DFT results

Formula  Case  Method  Remark  Result
InGaZnO$_4$ with an amorphous structure  O atom (bonded to 1 In, 1 Ga and 1 Zn; to 1 In, 2 Ga and 1 Zn without the defect; 1.29 Å from the defect) at an O vacancy (charge +2; the missing O was bonded to 2 In and 1 Zn; nearest metals In at 2.2 Å, Ga at 2.4 Å, Zn at 2.7 Å, Ga at 3.0 Å and In at 3.0 Å)  HSE06 on r²SCAN geometries  such values missed their lab check; a learned potential made the glass  quadrupole coupling C_Q of ¹⁷O 4.74 MHz
amorphous mixed oxide of indium, gallium and zinc in the atomic proportions 5:1:6  O atom (bonded to 1 In and 2 Zn at 1.97 to 2.09 Å), pristine, quenched model 3  LAK on r²SCAN geometries  such values missed their lab check; a learned potential made the glass; the sign means little, as η is near 1  quadrupole coupling C_Q of ¹⁷O 2.33 MHz
amorphous In-Ga oxide (In:Ga = 1:5)  O atom (bonded to 1 In and 2 Ga; 3.90 Å from the defect) at interstitial H (charge -1; as a hydroxyl; nearest metals Ga at 2.5 Å, In at 2.6 Å, Ga at 2.7 Å, Ga at 3.0 Å and Ga at 3.1 Å)  LAK on r²SCAN geometries  such values missed their lab check; a learned potential made the glass; metals trap two of the electrons, and in HSE06 such forms are almost never as stable as charge +1  quadrupole coupling C_Q of ¹⁷O 5.03 MHz
amorphous indium gallium oxide with an atomic In:Ga ratio of 2:1  O atom (bonded to 3 In and 1 Ga; 2.76 Å from the defect) at an O vacancy (charge 0; the missing O was bonded to 1 In and 2 Ga; nearest metals Ga at 2.0 Å, In at 2.1 Å, Ga at 2.3 Å, In at 2.4 Å and In at 3.2 Å)  HSE06 on r²SCAN geometries  such values missed their lab check; a learned potential made the glass; the sign means little, as η is near 1  quadrupole coupling C_Q of ¹⁷O 3.05 MHz
amorphous mixed oxide of indium, gallium and zinc in the atomic proportions 2:3:1  O atom (bonded to 1 In and 2 Ga; 3.55 Å from the defect) at interstitial H (charge -1; as H on metal; nearest metals In at 1.8 Å, Ga at 1.8 Å, Zn at 2.8 Å, Ga at 3.0 Å and In at 3.1 Å)  r2SCAN  such values missed their lab check; a learned potential made the glass; usually not the lowest form at this charge  quadrupole coupling C_Q of ¹⁷O 5.04 MHz; field-gradient asymmetry η 0.39
amorphous In-Zn oxide (In:Zn = 1:5)  O atom (bonded to 1 In and 3 Zn; 3.07 Å from the defect) at interstitial H (charge -1; as H on metal; nearest metals Zn at 1.6 Å, Zn at 1.7 Å, Zn at 2.7 Å, Zn at 2.7 Å and Zn at 2.8 Å)  LAK on r²SCAN geometries  such values missed their lab check; a learned potential made the glass; usually not the lowest form at this charge  quadrupole coupling C_Q of ¹⁷O 1.81 MHz
amorphous indium zinc oxide with an atomic In:Zn ratio of 2:1  O atom (bonded to 3 In and 1 Zn; 3.87 Å from the defect) at interstitial H (charge +1; as a hydroxyl; nearest metals Zn at 2.4 Å, In at 2.7 Å, In at 2.7 Å, Zn at 2.8 Å and In at 2.9 Å)  LAK on r²SCAN geometries  such values missed their lab check; a learned potential made the glass; includes a lasting rearrangement of the glass  quadrupole coupling C_Q of ¹⁷O 2.43 MHz
amorphous mixed oxide of indium, gallium and zinc in the atomic proportions 1:3:6  O atom (bonded to 2 In and 2 Zn; 3.88 Å from the defect) at interstitial H (charge +1; as a hydroxyl; nearest metals Ga at 2.4 Å, Zn at 2.4 Å, Zn at 2.6 Å, Ga at 3.2 Å and Zn at 3.4 Å)  HSE06 on r²SCAN geometries  such values missed their lab check; a learned potential made the glass  quadrupole coupling C_Q of ¹⁷O -2.59 MHz
amorphous In-Ga-Zn oxide (In:Ga:Zn = 2:2:1)  O atom (bonded to 2 In, 2 Ga and 1 Zn at 1.90 to 2.37 Å), defect-free, quenched sample 3  LAK on r²SCAN geometries  such values missed their lab check; a learned potential made the glass  quadrupole coupling C_Q of ¹⁷O -2.37 MHz
amorphous gallium zinc oxide with an atomic Ga:Zn ratio of 1:2  O atom (bonded to 1 Ga and 2 Zn; 2.92 Å from the defect) at an O vacancy (charge 0; the missing O was bonded to 2 Ga and 1 Zn; nearest metals Ga at 1.5 Å, Ga at 1.6 Å, Zn at 2.0 Å, Zn at 2.7 Å and Zn at 3.6 Å)  r2SCAN  such values missed their lab check; a learned potential made the glass  quadrupole coupling C_Q of ¹⁷O 5.31 MHz; field-gradient asymmetry η 0.32
amorphous mixed oxide of indium, gallium and zinc in the atomic proportions 2:1:2  O atom (bonded to 1 In and 3 Zn; 3.57 Å from the defect) at an O vacancy (charge +2; the missing O was bonded to 1 Ga and 3 Zn; nearest metals Ga at 2.1 Å, Zn at 2.2 Å, Zn at 2.3 Å, Zn at 2.7 Å and Zn at 3.2 Å)  HSE06 on r²SCAN geometries  such values missed their lab check; a learned potential made the glass; includes a lasting rearrangement of the glass  quadrupole coupling C_Q of ¹⁷O -2.45 MHz
amorphous indium gallium oxide with an atomic In:Ga ratio of 1:1  O atom (bonded to 3 In and 1 Ga; 2.51 Å from the defect) at an O vacancy (charge 0; the missing O was bonded to 3 In; nearest metals In at 1.7 Å, In at 1.9 Å, In at 2.6 Å, Ga at 3.4 Å and Ga at 3.5 Å)  r2SCAN  such values missed their lab check; a learned potential made the glass  quadrupole coupling C_Q of ¹⁷O -2.24 MHz; field-gradient asymmetry η 0.69